{"compound": "gaseous Nb(SH)4⁺", "system": "singlet, cation of: tetrakis(sulfanyl)niobium", "method": "ωB97X-D3(BJ)", "zero-point energy [eV]": 1.006}
{"compound": "gaseous ZrO2⁻", "system": "doublet, anion of: zirconium dioxide", "method": "ωB97X-D3(BJ)", "zero-point energy [eV]": 0.125}
{"compound": "gaseous GaMe(OAc)", "system": "name: (acetato)(methyl)gallium", "method": "ωB97X-D3(BJ)", "zero-point energy [eV]": 2.376}
{"compound": "gaseous VCl3(NCO)⁺", "system": "singlet, cation of: trichloro(isocyanato)vanadium", "method": "ωB97X-D3(BJ)", "zero-point energy [eV]": 0.518, "lowest harmonic wavenumber [cm-1]": 40, "highest harmonic wavenumber [cm-1]": 2358}
{"compound": "gaseous Sn(NEtMe)4⁻", "system": "doublet, anion of: tetrakis(ethylmethylamido)tin", "method": "ωB97X-D3(BJ)", "zero-point energy [eV]": 11.954}
{"compound": "gaseous HfF(NH3)⁻", "system": "triplet, anion of: amminefluorohafnium", "method": "ωB97X-D3(BJ)", "remark": "a ground state's spin is unsure; more diffuse functions might bind the anion more", "zero-point energy [eV]": 0.999, "highest harmonic wavenumber [cm-1]": 3329}
{"compound": "gaseous Ru(acac)(CO)", "system": "name: (acetylacetonato)(carbonyl)ruthenium", "method": "ωB97X-D3(BJ)", "zero-point energy [eV]": 3.333}
{"compound": "gaseous MoS2", "system": "name: molybdenum disulfide", "method": "ωB97X-D3(BJ)", "zero-point energy [eV]": 0.084}
{"compound": "gaseous WOCl4(NCMe)⁻", "system": "doublet, in loosely held pieces, anion of: (acetonitrile)tetrachlorooxotungsten", "method": "ωB97X-D3(BJ)", "zero-point energy [eV]": 1.490}
{"compound": "gaseous Mo(CO)4(OH2)⁻", "system": "doublet, anion of: aquatetracarbonylmolybdenum", "method": "ωB97X-D3(BJ)", "zero-point energy [eV]": 1.537}
{"compound": "gaseous LaMe2", "system": "name: dimethyllanthanum", "method": "ωB97X-D3(BJ)", "zero-point energy [eV]": 1.809}
{"compound": "gaseous V(SH)3⁻", "system": "quartet, anion of: tris(sulfanyl)vanadium", "method": "ωB97X-D3(BJ)", "zero-point energy [eV]": 0.714, "lowest harmonic wavenumber [cm-1]": 45, "highest harmonic wavenumber [cm-1]": 2726}
{"compound": "gaseous Al(SH)2", "system": "name: bis(sulfanyl)aluminium", "method": "ωB97X-D3(BJ)", "zero-point energy [eV]": 0.521, "lowest harmonic wavenumber [cm-1]": 127, "highest harmonic wavenumber [cm-1]": 2752}
{"compound": "gaseous Rh(C5Me5)(cod)⁺", "system": "doublet, cation of: (1,5-cyclooctadiene)(pentamethylcyclopentadienyl)rhodium", "method": "ωB97X-D3(BJ)", "zero-point energy [eV]": 11.146}
{"compound": "gaseous SOBr2", "system": "name: thionyl bromide", "method": "ωB97X-D3(BJ)", "zero-point energy [eV]": 0.175}
{"compound": "gaseous GaBr2⁻", "system": "singlet, anion of: gallium dibromide", "method": "ωB97X-D3(BJ)", "zero-point energy [eV]": 0.029}